{"formula": "η-AuSn4", "sg": "No. 68", "xc": "MS2", "formation energy [eV per atom]": -0.10, "measured": "AuSn4 (phase not stated): formation enthalpy = -9.25 kcal/mol (298.15 K)"}
{"formula": "Cu(SO4)2", "sg": "No. 12", "xc": "r2SCAN+rVV10 shifted to the HSE06 gap", "refractive index at 589 nm": 2.22}
{"formula": "BaMnRhO6", "sg": "No. 149", "xc": "DFT (r2SCAN)", "mean spins with what they induce (Mn) [μB]": 2.51, "mean spins with what they induce (Rh) [μB]": 2.51}
{"formula": "K3P6N11", "sg": "P4132", "case": "Ba on K's site, site 8c at 0.75 0.75 0.75, in equilibrium with the phases into which the crystal would decompose", "xc": "r2SCAN with HSE06 band edges", "formation energy with Fermi level at valence band top (charge +1) [eV]": -2.44, "formation energy with Fermi level at valence band top (charge -1) [eV]": 5.35, "formation energy with Fermi level at valence band top (charge -2) [eV]": 11.11, "formation energy with Fermi level at valence band top (charge -3) [eV]": 15.72}
{"formula": "Ru on AlGaAs2(110)", "xc": "r2SCAN with HSE06 band edges", "remark": "this method failed a lab check: a barrier's change between two contacts on one III–V crystal; this method failed a lab check: a barrier's change between two nitrides or other such compounds on Si or Ge", "electron barrier [eV]": 0.58, "hole barrier [eV]": 1.16}
{"formula": "Ca4C3S", "sg": "No. 2", "xc": "DFT (r2SCAN)", "volume [Å³ per atom]": 20.1}
{"formula": "CuAl3Se5", "sg": "No. 1", "xc": "DFT (r2SCAN)", "rms displacement at 298 K (Se, a) [Å]": 0.099, "rms displacement at 298 K (Se, b) [Å]": 0.099, "rms displacement at 298 K (Se, c) [Å]": 0.097}
{"formula": "Ca2PtGa", "sg": "No. 160", "xc": "r2SCAN+rVV10", "field gradient Vzz (Pt) [×10²¹ V/m²]": 27.0, "field gradient's asymmetry (Pt)": 0.00}
{"formula": "CdAsP", "sg": "No. 24", "case": "Ge on the P site", "xc": "hybrid DFT (HSE06)", "transition level above valence band (+1/0) [eV]": 0.26, "transition level below conduction band (+1/0) [eV]": 0.89, "transition level above valence band (0/-1) [eV]": 0.31, "transition level below conduction band (0/-1) [eV]": 0.84}
{"formula": "CePuPBr2", "sg": "No. 156", "xc": "r2SCAN+rVV10", "wavelength (dip in reflectance) [nm]": 650, "reflectance (dip in reflectance) [%]": 15}
{"formula": "YCo4Si2", "sg": "No. 136", "xc": "r2SCAN with spin–orbit coupling", "magnetic anisotropy constant [MJ/m³]": 1.16, "magnetic anisotropy energy [meV per magnetic atom]": 0.17, "magnetic anisotropy field [T]": 4.1, "magnetic hardness parameter": 1.72, "bound on the energy product [kJ/m³]": 98}
{"formula": "barite-type BaSeO4", "case": "hole-type charge carriers", "xc": "HSE06 with spin–orbit coupling", "remark": "The holes are so heavy that they may hop rather than move in bands, which the calculation assumes", "highest power factor over relaxation time (900 K) [×10¹⁰ W/(m K² s)]": 14}